{"compound": "I-43d Bi4Si3O12(110) on F-43m CdS(110)", "method": "r2SCAN+rVV10", "ideal work of separation [J m-2]": 0.473, "closest atomic contact across the interface [Å]": 2.30, "interface dipole [eV]": -0.838}
{"compound": "SrTiO₃(100)/perovskite CaSnO₃(010) junction", "method": "r2SCAN+rVV10 with HSE06 band edges", "VBM of SrTiO₃ relative to CaSnO₃ [eV]": 0.660, "CBM of SrTiO₃ relative to CaSnO₃ [eV]": -0.213}
{"compound": "SrF₂(111)/tetragonal HfO₂(100) junction, coincidence cell 2", "method": "r2SCAN+rVV10 with HSE06 band edges", "VBM of SrF₂ relative to HfO₂ [eV]": -2.75, "CBM of SrF₂ relative to HfO₂ [eV]": 0.0177}
{"compound": "P6/mmm LaZn5(11-21) on P63/mmc BaAgSb(10-10)", "method": "r2SCAN+rVV10", "closest atomic contact across the interface [Å]": 2.66, "interface dipole [eV]": 0.0253}
{"compound": "InGaAs (43.75% In)–In₀.₃₇₅Al₀.₆₂₅As₀.₆₂₅P₀.₃₇₅ heterointerface, pseudomorphic on In₀.₅Al₀.₅As(001)", "method": "HSE06 + SOC", "CBM of In₀.₃₇₅Al₀.₆₂₅As₀.₆₂₅P₀.₃₇₅ relative to In₀.₄₃₇₅Ga₀.₅₆₂₅As [eV]": 0.731, "VBM of In₀.₄₃₇₅Ga₀.₅₆₂₅As relative to In₀.₃₇₅Al₀.₆₂₅As₀.₆₂₅P₀.₃₇₅ [eV]": 0.387, "theoretical band gap E_g of In₀.₄₃₇₅Ga₀.₅₆₂₅As [eV]": 0.645, "theoretical band gap E_g of In₀.₃₇₅Al₀.₆₂₅As₀.₆₂₅P₀.₃₇₅ [eV]": 1.76}
{"compound": "P63/mcm Ta5N6(10-12) on P42/mnm GeO2(101), fit 2", "method": "r2SCAN+rVV10 with HSE06 band edges", "remark": "this method failed a lab check: a barrier's change between two metals on one substrate", "n-type Schottky barrier [eV]": 0.161, "p-type Schottky barrier [eV]": 3.59}
{"compound": "SrN₂O₆(100)/Ba₂NF(10-14) junction", "method": "r2SCAN+rVV10 with HSE06 band edges", "VBM of SrN₂O₆ relative to Ba₂NF [eV]": -4.37, "CBM of SrN₂O₆ relative to Ba₂NF [eV]": -0.427}
{"compound": "Fm-3m TiN(100) on Fm-3m HfN(100), fit 2", "method": "r2SCAN+rVV10", "ideal work of separation [J m-2]": 1.36, "closest atomic contact across the interface [Å]": 2.38, "ΔΦ (TiN relative to HfN) [eV]": 0.668}
{"compound": "P63/mmc V2GaC(0001) on Pna21 MgSiN2(010)", "method": "r2SCAN+rVV10", "closest atomic contact across the interface [Å]": 1.88, "interface dipole [eV]": 1.39}
{"compound": "F-43m ZnS(110) on Pnma CaTiO3(010), fit 4", "method": "r2SCAN+rVV10", "ideal work of separation [J m-2]": 0.779, "closest atomic contact across the interface [Å]": 2.06, "interface dipole [eV]": 1.14}
{"compound": "K₂Se(111) contacted by 1T'-MoTe₂(001)", "method": "r2SCAN+rVV10 with HSE06 band edges", "remark": "this method failed a lab check: a barrier's change between two metals on one substrate", "n-type Schottky barrier [eV]": 2.52, "p-type Schottky barrier [eV]": 0.437}
{"compound": "InGaAs (87.5% In)–In₀.₂₅Al₀.₇₅As₀.₇₅Sb₀.₂₅ heterointerface, pseudomorphic on In₀.₆₂₅Al₀.₃₇₅As(001)", "method": "HSE06 + SOC", "CBM of In₀.₂₅Al₀.₇₅As₀.₇₅Sb₀.₂₅ relative to In₀.₈₇₅Ga₀.₁₂₅As [eV]": 1.04, "VBM of In₀.₈₇₅Ga₀.₁₂₅As relative to In₀.₂₅Al₀.₇₅As₀.₇₅Sb₀.₂₅ [eV]": 0.130, "theoretical band gap E_g of In₀.₈₇₅Ga₀.₁₂₅As [eV]": 0.362, "theoretical band gap E_g of In₀.₂₅Al₀.₇₅As₀.₇₅Sb₀.₂₅ [eV]": 1.53}
{"compound": "InGaAs (12.5% In)–Al₀.₄₃₇₅Ga₀.₅₆₂₅As₀.₆₂₅P₀.₃₇₅ heterointerface, pseudomorphic on GaAs(001)", "method": "HSE06 + SOC", "CBM of Al₀.₄₃₇₅Ga₀.₅₆₂₅As₀.₆₂₅P₀.₃₇₅ relative to In₀.₁₂₅Ga₀.₈₇₅As [eV]": 0.369, "VBM of In₀.₁₂₅Ga₀.₈₇₅As relative to Al₀.₄₃₇₅Ga₀.₅₆₂₅As₀.₆₂₅P₀.₃₇₅ [eV]": 0.415, "theoretical band gap E_g of In₀.₁₂₅Ga₀.₈₇₅As [eV]": 1.09, "theoretical band gap E_g of Al₀.₄₃₇₅Ga₀.₅₆₂₅As₀.₆₂₅P₀.₃₇₅ [eV]": 1.87}
{"compound": "ZrTa₃W₄", "space_group": "Im-3m", "method": "r²SCAN", "modulus of rigidity [GPa]": 59, "Young's modulus (Y) [GPa]": 163}
{"compound": "GeSe(100)/GeS(100) junction", "method": "r2SCAN+rVV10 with HSE06 band edges", "VBM of GeSe relative to GeS [eV]": 0.266, "CBM of GeSe relative to GeS [eV]": -0.0913}
{"compound": "PbCl₂(100)/AlAs(100) junction", "method": "r2SCAN+rVV10 with HSE06 band edges", "VBM of PbCl₂ relative to AlAs [eV]": -1.93, "CBM of PbCl₂ relative to AlAs [eV]": 0.345}
{"compound": "boron carbide", "space_group": "P2₁/m", "method": "DD-r2SCANH", "DD-r2SCANH minimum direct gap minus fundamental gap [eV]": 0.32}
{"compound": "Zr3W2GaC4", "space_group": "P63/mmc", "system": "(10-13) surface", "method": "r²SCAN", "γ_surf [J m-2]": 2.32}
{"compound": "TbHg(111) on AlN(10-10), coincidence cell 2", "method": "r2SCAN+rVV10", "closest atomic contact across the interface [Å]": 2.32, "interface dipole [eV]": 0.276}
{"compound": "KZnF₃(100) on hexagonal MoS₂(0001)", "method": "r2SCAN+rVV10", "ideal work of separation [J m-2]": 0.449, "closest atomic contact across the interface [Å]": 2.71, "interface dipole [eV]": 0.475}
{"compound": "NaMgF₃(001)/YFeO₃(100) junction", "method": "r2SCAN+rVV10 with HSE06 band edges", "VBM of NaMgF₃ relative to YFeO₃ [eV]": -4.01, "CBM of NaMgF₃ relative to YFeO₃ [eV]": 1.97}
{"compound": "AlInN₂(100) [wurtzite (11-20)] on MgSiAs₂(100)", "method": "r2SCAN+rVV10", "ideal work of separation [J m-2]": 1.97, "closest atomic contact across the interface [Å]": 1.71, "interface dipole [eV]": -0.116}
{"compound": "TaV₂WB₂", "space_group": "Amm2", "method": "r²SCAN", "modulus of rigidity [GPa]": 149, "Young's modulus (Y) [GPa]": 379}
{"compound": "ScS(100) on Mg₂Sn(110)", "method": "r2SCAN+rVV10", "remark": "this method failed a lab check: work of separation", "ideal work of separation [J m-2]": 0.653}
{"compound": "cubic ZnS(110) on ZnSnF₆(01-12)", "method": "r2SCAN+rVV10", "ideal work of separation [J m-2]": 0.575, "closest atomic contact across the interface [Å]": 2.05, "interface dipole [eV]": -1.25}
{"compound": "R-3m BaSiF6(10-10) on I23 Bi12SiO20(100)", "method": "r2SCAN+rVV10 with HSE06 band edges", "VBM of BaSiF₆ relative to Bi₁₂SiO₂₀ [eV]": -3.58, "CBM of BaSiF₆ relative to Bi₁₂SiO₂₀ [eV]": 3.37}
{"compound": "YScO₃(001)/ZnSe(110) junction", "method": "r2SCAN+rVV10 with HSE06 band edges", "VBM of YScO₃ relative to ZnSe [eV]": -1.38, "CBM of YScO₃ relative to ZnSe [eV]": 2.58}
{"compound": "Zr(0001) on V(110), coincidence cell 3", "method": "r2SCAN+rVV10", "ideal work of separation [J m-2]": 4.17, "closest atomic contact across the interface [Å]": 2.61, "ΔΦ (Zr relative to V) [eV]": -0.642}
{"compound": "Cu₃Sn(001) on AlN(10-10), coincidence cell 2", "method": "r2SCAN+rVV10", "remark": "this method failed a lab check: work of separation", "ideal work of separation [J m-2]": 1.46}
{"compound": "Ti₆ZnAl", "space_group": "Fm-3m", "system": "partner: MgO(001), face: (0 0 1)", "method": "r2SCAN+rVV10", "adhesion energy per unit area on MgO(001) at the r²SCAN+rVV10 level [J m-2]": 2.33}
{"compound": "Ni₃N(0001) on AlSb(111)A, coincidence cell 3", "method": "r2SCAN+rVV10", "closest atomic contact across the interface [Å]": 2.36, "interface dipole [eV]": 1.79}
{"compound": "KO(111)/RbO(011) junction", "method": "r2SCAN+rVV10 with HSE06 band edges", "VBM of KO relative to RbO [eV]": -0.335, "CBM of KO relative to RbO [eV]": 0.403}